Simulation summary

monoclinic KGeF2Cl (space group P21/m), (010) surface plane, 5.9 Å film by r²SCAN → CBM depth below vacuum 1.88 eV
monoclinic Cs6Ag3AuI2 (space group C2) by HSE → E_form -0.56 eV per atom